rhombohedral AlN (R3m) | HSE06 hybrid DFT | unit-cell edge length a: 3.093 Å | c-axis lattice parameter: 37.62 Å
hexagonal Be<sub>2</sub>Ru (P6<sub>3</sub>/mmc), neutral Vac<sub>Be</sub> defect (site 2 of 2), supercell of 36 atoms, under beryllium-rich conditions | DFT-LDA (remark: doubtful: it includes the strain energy of another functional's geometry) | formation enthalpy: 2.02 eV
Sc2In3 (P4/m) | r2SCAN meta-GGA | unit-cell edge length a: 7.161 Å | c-axis lattice parameter: 4.406 Å | density ρ: 6.385 g/cm3 | mean distance to the closest neighbouring atom: 3.040 Å | shortest interatomic contact: 3.024 Å
B2 ZrCo (Pm-3m), neutral Zr-on-Co antisite, 32-atom cell, Zr-rich | r2SCAN meta-GGA (remark: not the ground state) | formation enthalpy: 2.03 eV
Au5Ag2 (C2/c), (001) surface, 3.7 Å film | r2SCAN+SOC | electron work function: 4.68 eV
monoclinic FeBi<sub>2</sub>F<sub>8</sub> (C2/m), (001) face, 8.8 Å thick film | r2SCAN+rVV10 | surface energy per unit area: 0.48 J m⁻²
orthorhombic Pu (Fddd), (010) face, 12.4 Å thick film | r2SCAN meta-GGA | mean distance to the closest neighbouring atom: 2.340 Å | film thickness (nucleus to nucleus): 10.90 Å | shortest interatomic contact: 2.288 Å
orthorhombic Na<sub>4</sub>TlI<sub>5</sub> (Immm), (100) face, 9.1 Å thick film | HSE06 hybrid DFT | calculated band gap: 3.61 eV
Hf2NiCu3Ga2 (P3m1), (11-20) surface, 4.1 Å film | HSEsol | electron work function: 4.30 eV
monoclinic Fe<sub>2</sub>CoNi (Cm), neutral Fe<sub>Ni</sub> defect, calculated in a cell of 36 atoms | r2SCAN meta-GGA (remark: doubtful: two programs disagree under PBEsol) | net magnetic moment of the simulation cell (spin only): 74.75 Bohr magnetons
rhombohedral BaSr<sub>2</sub>Cu (R3m), neutral Vac<sub>Sr</sub> defect (site 2 of 2), supercell size: 28 atoms, reference: pure elements | r2SCAN meta-GGA | formation enthalpy: 0.86 eV
AlB2-type YB2 (P6/mmm), F substituting for B, 1 in 36 | HSE06 hybrid DFT | electronic DOS in a window of about ±0.4 eV centered on the Fermi energy: 0.254 states/eV per atom